Simulation summary

WC predicts that orthorhombic CaCu₃O₄ (Cmmm) (-1% uniaxial strain along [010]) has a mean density of states in a window of roughly ±0.2 eV centred on E_F of 0.375 states/eV per atom and a maximum spin magnetic moment on a single atom of 0.000 μ_B.

DFT-PBEsol predicts that Cs2TiF2I4 (C2/m) has an E_f of -1.98 eV/atom.

MS2 gives hexagonal Sc₃CoIn (P6₃/mmc) a theoretical E_g of 0.00 eV.

DFT-PBEsol predicts that monoclinic In₄SiO₈ (C2/m) (at 4 GPa) has a mean atomic volume of 12.3 Å^3/atom.